First-principles data

According to ωB97M-V//ωB97X-D3(BJ), the gas-phase dissociation MgCl(NHMe)⁻ → Mg(NHMe) + Cl⁻ (remark: not checked against measurements) has an energy change on dissociation at 0 K of 1.90 eV.

According to r2SCAN+rVV10//rev-vdW-DF2, the reaction Ru(cyclo[CH2CHCHCHCHCH])(C6H6)* → Ru(C6H6)* + cyclo[CH2CHCHCHCHCH]* on Ru(0001) (remark: the same calculation in rev-vdW-DF2 missed its lab check; the barrier may be far too high, as the path may not begin at the reactant's lowest pose) has an activation barrier relative to the adsorbed reactant of 1.09 eV.

At the HSE06-D3(BJ)//r2SCAN+rVV10 level, the etch step (*O)3Si(OH) + HF(g) → (*O)2SiF(OH) + *OH (HF breaking the Si-O back bond) on amorphous SiO<sub>2</sub> surface with 1.4 free OH/nm² (Si site with initial Si-O bond lengths of 1.62, 1.63, 1.65 and 1.66 Å, cleavage of the 1.66 Å bond, 1.45 nm² surface cell) (remark: not checked against measurements; one patch of a glass that a learned potential made; one site of one small amorphous model; the surface is metastable, as it has a lower form) shows an energy of adsorption before reaction (negative = favourable) of -0.37 eV, a reaction energy from separated reactants to product of -1.94 eV and a reaction energy from separated reactants to product at the most favorable site found of -2.04 eV.

At the ωB97M-V/C-PCM//B3LYP-D4 level, the oxidation of the Ge-Si bond in the SiGe cluster model GeF<sub>3</sub>-SiH<sub>3</sub> by aqueous peracetic acid (stepwise oxidation mechanism, 3 additional explicit waters, etchant concentration 1 mol/L) (remark: this method missed its lab check; the change with temperature is unreliable; ωB97M-V's barriers for Ge and SiGe are far above those from measured etch rates) shows a log₁₀(k<sub>TST</sub>/s⁻¹) per bond (80 °C, [etchant] = 1 M) of 1.0.